Calculated properties

intermediate of the gas-phase ligand exchange Ru(dmpd)2 + AlCl3 → Ru(dmpd)Cl + Al(dmpd)Cl2, singlet, with both the old and the new bonds; dmpd: 2,4-dimethylpentadienyl
functional: r2SCAN-D4//ωB97X-D3(BJ)
remark: not checked against measurements
H(298 K) − ΣH(free reactants, 298 K): -73.0 kJ/mol